Calculated properties

| formula | space group | case | functional | remark | result |
|---|---|---|---|---|---|
| CH3CCHCCH2 on Al-terminated θ-CuAl2(001) | - | - | rev-vdW-DF2 | - | d_min(C–Al), adsorbate C to surface Al 1.98 Å; maximum C-C bond length within the adsorbate 1.53 Å |
| two-atom system of uncharged P and Bi in free space | - | lowest state found, head-on (180° c.m. scattering), c.m. energies | scalar-relativistic MP2 | not checked against measurements; lacks spin-orbit coupling, which matters here | apsis of the collision at 1 eV 1.830 Å; apsis of the collision at 3 eV 1.760 Å; apsis of the collision at 10 eV 1.609 Å; apsis of the collision at 30 eV 1.394 Å; apsis of the collision at 100 eV 1.104 Å |
| bare (010) surface of NiSi (space group Pnma, b < a and b < c) | - | Cl atom (bonded to Si of the surface; one of 2 alike) of reacted Cl2 (split into 2 × Cl (on Si)), adsorbed at an areal density of 0.89/nm² | RPBE ΔSCF on r2SCAN+rVV10 geometries | not checked against measurements; the thin slab distorts; the surface is metastable, as it has a lower form; other products may be lower | change in Cl 2p3/2 binding energy from that of Cl bonded to Cl in Cl2 vapour, after adding the surface's pre-adsorption work function -4.67 eV |
| palladium (110) surface, bare before adsorption, with 2.3 × 10¹⁴ Cl atoms/cm² adsorbed | - | reaction 1/2 Cl2(g) → Cl(surface), 0.86 nm^2 surface supercell | r2SCAN+rVV10 | this method missed its lab check; its electronic state is in doubt; r2SCAN+rVV10's magnetism here may be an artefact | coverage-averaged reaction energy, 0 → this coverage -2.19 eV; coverage-averaged reaction energy, 1.2 nm⁻² → this coverage -2.18 eV |
| α-Al2O3 | - | substitutional F on the O site (F_{O}), charge 0, spin 1/2, about C2 symmetry, nucleus: Al with 6 O at 1.82 to 1.99 Å, 2.76 Å from the atom with the most spin, mean of 2 alike | r2SCAN on HSE06 geometries | this charge is never the stable one; the isotropic part lacks core polarization | ²⁷Al Fermi contact coupling A_iso 39.8 MHz; axial hyperfine coupling constant b of ²⁷Al with A∥ = a + 2b 1.39 MHz |
| monolayer H-terminated Si(110) (one H per top Si atom) after adsorbing 3.2 HF molecules per nm² | - | 1.25 nm^2 surface supercell | r2SCAN+rVV10 | a rebuilt layer, which a real surface needn't reach | ⟨q_Bader⟩ before modification, lifted surface Si bonded to 3 added F 0.67 e; mean Bader charge after the modification, lifted surface Si bonded to 3 F of the added atoms 2.10 e; mean length before the modification step of the back bonds to silicon that remain intact, at a lifted surface silicon atom bonded to 3 of the added fluorine atoms 2.344 Å; average length of the intact Si–Si back bonds after surface modification, for a lifted surface Si bonded to 3 added F 2.328 Å |
| pristine (-111) facet of m-HfO2 | - | C atom (in C9H17HfN2; bonded to H, 2 C and Hf; one of 5 alike) of the adsorbed product of the step HfCp(NMe2)3 → Hf(C5H5)(NMe2)2* + NMe2*, adsorbed at an areal density of 0.76/nm² | PBEsol ΔSCF on r2SCAN+rVV10 geometries | its lab check passed, but had no case like this; the product may have lower forms | E_B(C 1s) (adsorbate-free surface E_vac = 0, calibrated to one experimental line) 290.03 eV |
| WAl5 | P6322 | (10-11) surface, outer planes as cut: W/Al/Al/Al at depths of 0.0/0.3/0.6/1.0 Å | RPBE//rev-vdW-DF2 | not checked against measurements | surface energy (at mid-range chemical potentials) 2.08 J/m2 |